{"compound": "trigonal MgBr2(0001)/cubic Ge(111) junction", "method": "r2SCAN+rVV10 with HSE06 band edges", "hole barrier from MgBr2 into Ge [eV]": -3.42, "electron barrier from Ge into MgBr2 [eV]": 1.37}
{"compound": "body-centered cubic Nb(110) on bixbyite Lu2O3(110)", "method": "r2SCAN+rVV10", "shortest interatomic distance across the interface [Å]": 2.05, "interface dipole [eV]": 2.87}
{"compound": "In0.5625Ga0.4375As/In0.25Al0.25Ga0.5As0.875P0.125 on In0.625Al0.375As(001)", "method": "HSE06 with spin–orbit coupling", "electron barrier from In0.5625Ga0.4375As into In0.25Al0.25Ga0.5As0.875P0.125 [eV]": 0.433, "hole barrier from In0.5625Ga0.4375As into In0.25Al0.25Ga0.5As0.875P0.125 [eV]": 0.0522, "calculated bandgap of In0.5625Ga0.4375As [eV]": 0.540, "calculated bandgap of In0.25Al0.25Ga0.5As0.875P0.125 [eV]": 1.03}
{"compound": "FeSi-type PdGa(100) on tetragonal AgTaF6(001)", "method": "r2SCAN+rVV10", "remark": "this method failed a lab check: work of separation", "interface separation energy [J/m2]": 0.901}
{"compound": "1:2 ordered perovskite Ba3MgNb2O9(10-12)/tetragonal CdGeAs2(101) junction", "method": "r2SCAN+rVV10 with HSE06 band edges", "hole barrier from Ba3MgNb2O9 into CdGeAs2 [eV]": -2.52, "electron barrier from CdGeAs2 into Ba3MgNb2O9 [eV]": 1.28}
{"compound": "amorphous SiO2/HfO2 with a dipole layer of Ba oxide", "method": "r2SCAN", "remark": "a learned potential made the glass", "increase in stack thickness [Å]": 3.11, "energy relative to the crystalline oxide, normalised per cation [eV]": -1.42}
{"compound": "cubic AuZn(110) on tetragonal InGaP2(112) [zincblende (110)]", "method": "r2SCAN+rVV10", "shortest interatomic distance across the interface [Å]": 2.36, "interface dipole [eV]": 0.000880}
{"compound": "orthorhombic Nb3B4(001) on cubic BP(110)", "method": "r2SCAN+rVV10", "shortest interatomic distance across the interface [Å]": 2.23, "interface dipole [eV]": -1.63}
{"compound": "Mo3Si on InP(001)", "method": "r2SCAN", "γ_int [J/m2]": 0.973}
{"compound": "rhombohedral Sr2NBr(10-14) on orthorhombic LaAsTe(001)", "method": "r2SCAN+rVV10", "interface separation energy [J/m2]": 0.963, "shortest interatomic distance across the interface [Å]": 2.28, "interface dipole [eV]": -1.28}
{"compound": "6H SiC(0001)B on hexagonal GaN(10-10)", "method": "r2SCAN+rVV10", "interface separation energy [J/m2]": 3.07, "shortest interatomic distance across the interface [Å]": 1.61}
{"compound": "Fm-3m Au(110) on Cc BiScO3(010)", "method": "r2SCAN+rVV10 with HSE06 band edges", "remark": "this method failed a lab check: a barrier's change between two metals on one substrate", "Schottky barrier to the conduction band [eV]": 1.25, "Schottky barrier to the valence band [eV]": 2.34}
{"compound": "face-centered cubic Au(111) on orthorhombic Pd3S(111)", "method": "r2SCAN+rVV10", "interface separation energy [J/m2]": 2.60, "shortest interatomic distance across the interface [Å]": 2.60, "interfacial contact potential [eV]": 0.392}
{"compound": "tetragonal Ba2CaWO6(112) on cubic CdTe(110)", "method": "r2SCAN+rVV10", "interface separation energy [J/m2]": 0.675, "shortest interatomic distance across the interface [Å]": 2.18, "interface dipole [eV]": -0.757}
{"compound": "WS2 on WSe2", "method": "r2SCAN+rVV10", "interfacial binding energy (E_b) [meV/Å^2]": 17.7, "interfacial distance [Å]": 3.54, "interface dipole [eV]": 0.0271}
{"compound": "Ca3TeO6", "space_group": "P21/c", "method": "r2SCAN", "mean atomic volume [Å³/atom]": 13}